Simulation summary

Compound, Symmetry, lab value, Functional, Result
BiSbTeSe2, R3m, -, r²SCAN0, V/N 30.6 Å³/atom
BiTeCl, P63mc, a = 4.241 Å, r²SCAN0, unit-cell edge length a 4.270 angstrom; c-axis lattice parameter 13.072 angstrom
LaOBr, P4/nmm, "a = 4.14, c = 7.36 Å (PbFCl type)", PBE+D3, unit-cell edge length a 4.138 angstrom; c-axis lattice parameter 7.381 angstrom
cubic Zr3N4, -, -, LAK, formation energy from the elements -1.63 eV/atom